Calculated properties

r2SCAN gives an aluminum–vacancy defect pair (Al_Ti–v_O) in rutile titania (space group P42/mnm, no. 136) (charge +1, atom: Al with 5 O at 1.77 to 1.88 Å, part of the defect) a ground-state q_Bader(Al) of 2.50 e. r2SCAN predicts that a zirconium–nitrogen defect pair (Zr_Al–N_i) in aluminum nitride (AlN) (charge 0, atom: Al with 5 N at 1.90 to 1.93 Å, 1.9 Å from the defect) has a ground-state q_Bader(Al) of 2.43 e and a change in Al Bader charge relative to the perfect crystal of 0.03 e. r2SCAN gives an aluminum–aluminum defect pair (Al_Ga–Al_Ga) in β-gallia (charge 0, on the Ga site with 6 O at 1.94 to 2.08 Å, atom: Al with 6 O at 1.88 to 2.01 Å, part of the defect) a ground-state q_Bader(Al) of 2.53 e. r2SCAN on r2SCAN+rVV10 geometries predicts that a surface Al atom (bonded to 5 O; 2.4 Å below the adsorbate-free surface's top heavy atom) beside intact adsorbed MeOH on bare, unpassivated amorphous Al2O3 (coverage 0.90 per nm²) (remark: one small patch, and a learned potential made the glass; at best metastable, as a reacted form is lower) has a Bader atomic charge q(Al) in the electronic ground state of 2.50 e and a Bader charge of Al with the core hole (hole charge included) of 2.96 e.